According to rev-vdW-DF2, the reaction AlF3* → AlF2* + F* on Al/Ru-terminated RuAl(110) has an Al-F bond length in the transition state (breaking bond) of 2.46 Å, an absolute value of the transition-state imaginary frequency, frozen slab of 125 1/cm, a net atomic Bader charges summed over the adsorbate in the transition state of -0.57 e and a ΔE$_{ZPE}$‡ for the forward reaction of -0.03 eV.